With scalar-relativistic ωB97M-V, we obtain for an isolated neutral Mg–Ba atom pair (lowest-lying state found, classical elastic scattering, repulsive part of the interaction, vs. relative kinetic energy) (remark: not checked against measurements) a σMT(E = 100 eV) of 4.41 Å², a σMT(E = 300 eV) of 2.40 Å², a σMT(E = 1000 eV) of 1.19 Å² and a σMT(E = 3000 eV) of 0.558 Å².
Calculations on the EI fragmentation Si2H5 + e⁻ → [SiH3]⁺ + SiH2 + 2e⁻ (gas phase) with r2SCAN-D4//ωB97X-D3(BJ) (remark: not checked against measurements) yield a thermochemical reaction threshold ΔE(0 K) of 10.99 eV.
With harmonic transition-state theory on rev-vdW-DF2, we obtain for Ti(CH3)(NH)Cl3* + H* -> Ti(NH)Cl3* + CH4* on N/Ti-terminated TiN (100) (remark: this method missed its lab check on barriers) a 200 °C forward rate constant per site at unit coverages, log10(k/s⁻¹) of 2.0, a 300 °C forward rate constant per site at unit coverages, log10(k/s⁻¹) of 3.7, a 400 °C forward rate constant per site at unit coverages, log10(k/s⁻¹) of 5.0 and a log10 of the site-normalized backward rate constant in s⁻¹ at unit coverages, 300 °C of -9.8.
With r2SCAN+rVV10, we obtain for a free-standing (010) film of 6 cation layers cut from polar orthorhombic (Pca21) ZrO2 (polar axis c, with 4 H2O taken up on each face per 27 Å² cell) (remark: not checked against measurements; some molecules are loosely bound and turn easily; sensitive to the arrangement of H) a mean cation Bader charge QB in cation layer 1 from the higher-vacuum-level side of 2.69 e, a mean cation Bader charge QB in cation layer 2 from the higher-vacuum-level side of 2.68 e, a mean cation Bader charge QB in cation layer 3 from the higher-vacuum-level side of 2.68 e, a mean cation Bader charge QB in cation layer 4 from the higher-vacuum-level side of 2.68 e, a mean cation Bader charge QB in cation layer 5 from the higher-vacuum-level side of 2.68 e and a mean cation Bader charge QB in cation layer 6 from the higher-vacuum-level side of 2.71 e.
With ωB97M-V//ωB97X-D3(BJ), we obtain for gaseous GeMe3(OH) (name: hydroxytrimethylgermane) an energy of the optimised cation relative to the vertically ionised molecule of -0.73 eV.
With RPBE + a wind-force scattering model, we obtain for the jump of one host Si atom into a neighboring Si vacancy in CaSi2 in R-3m (3.87 Å jump with fractional vector 0, 1, 0, from the 6c Si site whose nearest neighbor is Si at 2.38 Å to an equivalent one) (remark: the same calculation in r2SCAN missed its lab check; may be far off, as the crystal has few carriers; may depend on the cell's size; the calculated sign isn't robust) a K (= Z*w·ρ, j ∥ jump direction, negative along the electron flow) of -119 μΩ·cm.
With r²SCAN, we obtain for a Si vacancy with added H near the interface of SiO2 on the polar faces of 4H-SiC (distance from interface 1 3.2 Å, within 4H-SiC, (0001) Si-face in contact with SiO2) (remark: one site in one model; this method missed its lab check) a d(C-H), q = -1 of 1.097 Å, a carbon–hydrogen harmonic stretching wavenumber, charge state -1 of 2994 1/cm, an anharmonic C-H stretch wavenumber, charge state -1 of 2851 1/cm, a C-D stretch frequency in the harmonic approximation, charge state -1 of 2198 1/cm and an anharmonic C-D stretch wavenumber at charge state -1 of 2121 1/cm.
Calculations on near-surface diffusion of atomic O into the Rh(100) slab (10.4 at./nm² of adsorbed O (6 per simulation cell), surface-to-subsurface migration of the weakest-bound atom between its most stable sites, final depth up to 2.15 Å, others as surface spectators) with BEEF-vdW + harmonic transition-state theory on rescaled rev-vdW-DF2 geometries and vibrations (remark: not checked against measurements; the layer reconstructs the surface, and other reconstructions may be lower) yield a log₁₀ k (T = 200 °C, k in s⁻¹) of 2.7, a log₁₀ k (T = 300 °C, k in s⁻¹) of 4.4 and a log₁₀ k (T = 400 °C, k in s⁻¹) of 5.7.
With PBE0-D3(BJ)//ωB97X-D3(BJ), we obtain for the gas-phase dissociative electron attachment e⁻ + Se(OMe) → Se⁻ + OCH3 (remark: not checked against measurements) a thermochemical reaction threshold ΔE(0 K) of 0.32 eV.
Calculations on the ligand transfer F* + SiHCl(CH3)2 → Cl* + SiHF(CH3)2, which hands Cl to a top Al atom (originally bonded to 6 F) on 6-coordinate surface site on α-AlF3(01-12) (1.92 nm² supercell) with r2SCAN+rVV10 (remark: not checked against measurements) yield a reactant adsorption energy before reaction (negative means binding) of -1.11 eV, a reaction energy at infinite separation of both reactants and products of -0.04 eV, a final-state energy before desorption, relative to the separated reactants of -1.60 eV and an E_des(product) of 1.56 eV.
With RPBE//rev-vdW-DF2, we obtain for surface decomposition of CH3CH2CHC* to CH3CHCHC* + H* on the Al termination of RuAl(100) (remark: not checked against measurements) a reaction energy with each species adsorbed separately of 0.06 eV.
With ωB97M-V/C-PCM//B3LYP-D4, we obtain for aqueous-phase scission of the titanium–oxygen bond in Ti(OH)3-OTi(OH)3 (a molecular model for TiO2) by HCl (pathway with the new ligand coordinating to the metal first, 3 additional explicit waters, preformed etchant complex at 1 mol/L) (remark: this method missed its lab check; the change with temperature is unreliable; the metal has fewer neighbors than in many solids, so may react far more easily than its film; the metal may hold too few waters; ωB97M-V's barriers on metals are below measured ones; forms with a further bridge, which can be much lower, were left out) a log10 k (Eyring, per bond, k in s⁻¹, 80 °C, 1 M preassociated etchant) of 4.7.
Calculations on the reaction Si2H6* → 2 SiH3* on Ni-terminated δ-Ni2Si(100) (axes b < a < c) with harmonic transition-state theory on rev-vdW-DF2 (remark: this method missed its lab check on barriers; an earlier saddle may be higher; it probably has a faster way to split) yield a log10 of the forward rate constant in s⁻¹ at 200 °C of 4.6, a log10 of the forward rate constant in s⁻¹ at 300 °C of 6.2, a log10 of the forward rate constant in s⁻¹ at 400 °C of 7.4, a log10 of the site-normalized backward rate constant in s⁻¹ at unit coverages, 300 °C of -0.5 and a base-10 logarithm of the reactive sticking coefficient at 300 °C of 0.0.
With ωB97X-D3(BJ), we obtain for gaseous Al(iPr)2⁺ (singlet, cation of: diisopropylaluminium) a center-to-ligand Al-C separation of 1.936 Å and an angle subtended at Al by two C atoms of 177 deg.
Calculations on interstitial H in Hf in P63/mmc (another low site, H next to 6 Hf, 2.23 Å from the nearest ideal Hf site) with r2SCAN+rVV10 on rescaled r2SCAN geometries (remark: not checked against measurements) yield an energy relative to the most stable r2SCAN site (H with 4 Hf neighbors) excluding zero-point energy of 0.08 eV.
Calculations on a surface N atom (bonded to 3 H and Si; donating an H bond to N, donating an H bond to O; level with the adsorbate-free surface's top heavy atom) beside reacted CF3COOH (split into C2F3O2 (with no bond to the surface) and H (on N)) on β-Si3N4 (0001) with surface densities of 6.0 nm⁻² for NH2 and 6.0 nm⁻² for NH (surface coverage 0.67 nm⁻²) with r2SCAN ΔSCF on r2SCAN+rVV10 geometries (remark: its lab check passed, but had no case like this; other products may be lower) yield a N 1s binding energy (referenced to the vacuum level of the adsorbate-free surface, calibrated to one measured line) of 404.28 eV, a XPS chemical shift of N 1s from the substrate component of 3.86 eV, a N 1s initial-state shift vs. the substrate line of 2.80 eV and a final-state relaxation term in BE(N 1s) − BE(substrate N 1s) of 1.06 eV.
With r2SCAN+rVV10, we obtain for HexSH adsorbed on hydroxylated anatase TiO2(001), with 4.7 terminal OH per nm² (molecularly adsorbed at 0.78 per nm²) (remark: the real surface's reconstruction is left out) a surface deformation energy of 0.35 eV, an adsorbate contribution to the deformation energy of 0.04 eV, an interaction energy between the distorted adsorbate and distorted surface of -1.31 eV and a dispersion component of the adsorption energy from the nonlocal correlation functional of -0.52 eV.
Calculations on glide on (111) with slip vector 1/2[1-10] in aluminium arsenide (AlAs) in F-43m, No. 216 (shuffle plane, n-type with a carrier density of 2×10²⁰ cm⁻³) with HSE06 on r2SCAN geometries (remark: not checked against measurements) yield a γ_usf with in-plane atomic positions held fixed and relaxation along the plane normal of 1198 mJ/m².
With r2SCAN+rVV10, we obtain for 5-atom Ir cluster on the Ti(0001) surface (most favorable adsorption geometry found, cluster unreacted with the surface) (remark: this method missed its lab check; a larger cell may hold a lower, longer shape; the slab's magnetism may be an artefact) a per-atom dissociation energy of the supported cluster into isolated adatoms of 0.21 eV, an adatom detachment energy (one atom, final state an isolated adatom) of 0.33 eV, an energy per atom relative to the bulk metal of -0.67 eV, a cluster binding energy per atom with respect to atoms in vacuum (> 0 if bound) of 8.25 eV and a fragmentation energy, N → 3 + 2 atoms, both fragments adsorbed of 0.51 eV.
With r²SCAN, we obtain for the point defect B_Ga in hexagonal gallium(III) nitride (most stable geometry for each charge state) (remark: not checked against measurements) a relaxation volume for q = +1, EF at the VBM of -6.5 Å^3, a relaxation volume for q = +1, EF at the CBM of -0.8 Å^3, a dE_f/dε_∥ ((001) biaxial strain, tension positive, charge state +1, EF = E_VBM) of 200 meV/% and a strain derivative of the defect formation energy under uniaxial tension along [100], charge state +1, Fermi level at the VBM of 68 meV/%.
Calculations on a vacuum-separated HfO2 (100) slab containing 6 cation planes and constructed from the nonpolar orthorhombic structure (space group Pbcn) (reference cell for hkl: 4.9 × 5.7 × 5.2 Å, adsorbate loading per face: 1 H2O per 30 Å²) with r2SCAN on r2SCAN+rVV10 geometries (remark: not checked against measurements; sensitive to the arrangement of H) yield an absolute vacuum-level difference between the two surfaces of 0.00 eV.
Calculations on the etch step (*Si)GeHCl2 + H2O(g) → *SiH + GeHCl2(OH)(g) (H2O breaking the last Ge-Si back bond) on Si(111):H (1 H per top Si) (cell area 1.15 nm²) with rev-vdW-DF2//r2SCAN+rVV10 (remark: not checked against measurements) yield an E_ads of the reactant (negative if bound) of -0.25 eV, an energy of reaction for infinitely separated reactants and products of 0.37 eV, an adsorbed product complex energy with respect to the isolated reactants of 0.13 eV and an E_des of the gaseous product of 0.24 eV.
Calculations on an O atom (bonded to 4 Ga at 1.89 to 2.29 Å) in amorphous In-Ga oxide (In:Ga = 1:2) (defect-free, quenched sample 1) with HSE06 on r2SCAN geometries (remark: such values missed their lab check; a learned potential made the glass) yield a ¹⁷O quadrupole coupling C_Q (eQV_zz/h) of 3.14 MHz.
With PBE0-D3(BJ)//ωB97X-D3(BJ), we obtain for fragmentation of a free SrS molecule into atomic strontium and the S⁻ anion upon electron capture (remark: not checked against measurements) a thermochemical reaction threshold ΔE(0 K) of 1.59 eV.
With rev-vdW-DF2 with HSE06 band edges, we obtain for the point defect Sn_Se in cubic zinc(II) selenide (each chemical potential set to the energy per atom of the pure element) (remark: not checked against measurements) a defect formation energy with EF halfway between the VBM and CBM of 3.77 eV and a stable charge state q at midgap EF of 0.00 e.
With HSE06 on r2SCAN geometries, we obtain for an O atom (bonded to 3 Ga; 2.87 Å from the defect) at an O vacancy (charge +2; the missing O was bonded to 1 In and 2 Ga; nearest metals In at 2.3 Å, Ga at 2.5 Å, Zn at 2.9 Å, Ga at 3.1 Å and Ga at 3.5 Å) in low-density amorphous InGaZnO4 (5.53 g/cm³) (remark: such values missed their lab check; a learned potential made the glass) a ¹⁷O quadrupole coupling C_Q (eQV_zz/h) of 4.71 MHz.
With rev-vdW-DF2, we obtain for an ordered monolayer of the thiol C11H24OS (R-SH → RS* + ½ H2, R = 11-hydroxyundecyl) on bare (0001)-oriented cobalt surface (5.44 molecules per square nanometre, with 2 in the computational cell) (remark: this kind of calculation missed its lab check; such tilts were far too large) an average chain tilt angle with respect to the surface normal of 23.5 deg.
Calculations on Ru(CH2CHCHCH2)(PhEt) adsorbed on Ru(10-15) (PhEt: ethylbenzene) with rev-vdW-DF2 (remark: this method missed its lab check on binding energies) yield a ΔG_ads (harmonic approximation, 200 °C, 10 Pa) of -3.28 eV, a ΔG_ads (harmonic approximation, 300 °C, 10 Pa) of -3.01 eV and a ΔG_ads (harmonic approximation, 400 °C, 10 Pa) of -2.74 eV.
Calculations on the fourth intermediate in the aqueous cleavage of the Si-N bond of Si(NH2)2F-NHSiH3 (a cluster model of silicon nitride) by H3PO4 with H3O⁺ (3 further explicit waters, etchant at 1 mol/L, its parts already together, associative path; at this point: adduct) with B3LYP-D4/C-PCM yield a Si–N distance to the leaving group of 1.933 Å.
With transition-state theory on rev-vdW-DF2//r2SCAN+rVV10, we obtain for the reaction Ru(EtCp)2 → C14H17Ru* + H* (by C-H scission; Ru(EtCp)2 = bis(ethylcyclopentadienyl)ruthenium) on bare WC(0001), ending in W (0.88 nm² cell, gas at 10 Pa) (remark: this method missed its lab check on sticking probabilities; crowded by its periodic images) a log10 of the rate constant of the reverse reaction in s⁻¹ at 250 °C of 4.2 and a log10 of the fraction of impinging molecules that react at 250 °C of 0.0.
Calculations on C out-diffusion at the Ir(111) surface (1.7 C/nm², most stable site at 2.15–4.3 Å depth → most stable site at depth ≤ 2.15 Å) with RPBE + harmonic transition-state theory on rescaled rev-vdW-DF2 geometries and vibrations yield a log₁₀ k (T = 200 °C, k in s⁻¹) of -10.7, a log₁₀ k (T = 300 °C, k in s⁻¹) of -6.6 and a log₁₀ k (T = 400 °C, k in s⁻¹) of -3.7.
With HSE06 ΔSCF on r2SCAN+rVV10 geometries, we obtain for a C atom (in CH3; bonded to 3 H, and to Zn of the surface) of reacted InMe3 (split into C2H6In (on O) and CH3 (on Zn)) on hydroxylated (0001) slab of wurtzite ZnO (bridging OH: 5.6 nm⁻²) (surface coverage 0.92 nm⁻²) (remark: its lab check passed, but had no case like this; the slab has an unscreened polarization field; the slab's own field lowers the top's lines by roughly 0.2 eV against the substrate's; other products may be lower) a C 1s binding energy (referenced to the vacuum level of the adsorbate-free surface, calibrated to one measured line) of 286.06 eV.